Computed values

r²SCAN predicts that ScCu2Au8 (space group C2/m) has a first-neighbor distance r(Cu–Au) of 2.68 Å and a first-neighbor distance r(Sc–Au) of 2.83 Å.
r²SCAN predicts that hafnium gold antimonide (Hf4AuSb) (space group C2/m) has a first-neighbor distance r(Hf–Au) of 2.98 Å and a first-neighbor distance r(Hf–Sb) of 2.99 Å.
r²SCAN predicts that the Ba-Mg-Rh compound BaMgRh (space group P4/nmm) has a first-neighbor distance r(Mg–Rh) of 2.73 Å and a first-neighbor distance r(Ba–Rh) of 3.22 Å.
r2SCAN+rVV10 predicts that C12H14Cl2N2O2 (space group C2/c) has a first-neighbor distance r(H–N) of 1.02 Å, a first-neighbor distance r(C–H) of 1.08 Å, a first-neighbor distance r(C–O) of 1.23 Å, a shortest C–C distance of 1.39 Å and a first-neighbor distance r(C–Cl) of 1.79 Å.
r²SCAN gives CuTi3S6 (space group R-3) a first-neighbor distance r(Ti–S) of 2.41 Å and a first-neighbor distance r(Cu–S) of 2.46 Å.
r²SCAN predicts that PdPt2Al2 (space group P4/mbm) has a first-neighbor distance r(Pt–Al) of 2.51 Å and a shortest Pd–Pd distance of 2.79 Å.
r2SCAN+rVV10 gives C14H8N4S2 (space group P21/c) a first-neighbor distance r(C–H) of 1.08 Å, a first-neighbor distance r(C–N) of 1.33 Å, a shortest C–C distance of 1.38 Å and a first-neighbor distance r(C–S) of 1.72 Å.
r²SCAN predicts that the Pt-In-Bi compound Pt6InBi (space group P4/mmm) has a first-neighbor distance r(Pt–In) of 2.83 Å, a shortest Pt–Pt distance of 2.83 Å and a first-neighbor distance r(Pt–Bi) of 2.87 Å.